| formula | symmetry | case | functional | remark | result |
|---|---|---|---|---|---|
| Y3ONS2 | C2/m, no. 12 | - | r2SCAN with HSE06 band edges | - | p-type limit of EF − EV 1.88 eV; depth of the n-type pinning level below EC 0.02 eV |
| BaAu | Pnma | neutral Ba vacancy, Ba-rich | r2SCAN meta-GGA | - | defect formation energy (no ionic relaxation) 2.23 eV |
| YMgInS4 | Imma | Cr on Mg's site | r2SCAN with HSE06 band edges | further charges may be stable | number of singly occupied orbitals in the +1 charge state 3 |
| wurtzite aluminium nitride | - | vacancy-hydrogen pair (V_N–H_i) | HSE06 hybrid DFT | - | M_tot (q = 0) 0 μ_B; M_tot (q = -1) 1 μ_B; M_tot (q = -2) 0 μ_B |
| Sr4O(SeO3)Se2 | Pm, no. 6 | nitrogen incorporated on the oxygen sublattice, Wyckoff position 2c at (0.18, 0.14, 0.36) | r2SCAN with HSE06 band edges | further charges may be stable | number of singly occupied orbitals in the 0 charge state 1; number of singly occupied orbitals in the -1 charge state 0.00 |
| rhombohedral moly disulfide | - | tantalum incorporated on the molybdenum sublattice, under the most favorable growth conditions for the defect | r2SCAN+rVV10 with HSE06 band edges | - | E_form at the VBM (q = 0) 0.17 eV; E_form at the VBM (q = -1) 0.25 eV |
| SrAu2Si2 | I4/mmm, no. 139 | (001) facet, terminated by half a plane of Au over Si | r2SCAN meta-GGA | - | average surface stress (fxx + fyy)/2 (positive in tension) -1.2 N/m |
| rocksalt magnesium selenide | - | aluminum incorporated on the magnesium sublattice | HSE06 hybrid DFT | - | E(+1/0) - E_VBM 2.42 eV; E_CBM - E(+1/0) 0.23 eV; E(0/-1) - E_VBM 2.58 eV; E_CBM - E(0/-1) 0.08 eV |